monoclinic AgBi2Se3F (P21/m) was studied in r2SCAN shifted to the HSE06 gap, where its static refractive index n(0) equals 3.65, its electronic part of the relative permittivity (ε_el) equals 13.3, its RI at 589 nm equals 4.77, its double refraction at long wavelengths equals 0.640, its Δn at 589 nm equals 1.356 and its threshold energy for direct absorption of 1 per micrometer equals 1.63 eV. Within r2SCAN+rVV10 shifted to the HSE06 gap, tetragonal Rb2NbCl6 (I4/mmm) is found to have a static refractive index n(0) of 1.84, an electronic part of the relative permittivity (ε_el) of 3.37, a RI at 589 nm of 1.88, a double refraction at long wavelengths of 0.053, a Δn at 589 nm of 0.061 and a threshold energy for direct absorption of 1 per micrometer of 1.81 eV.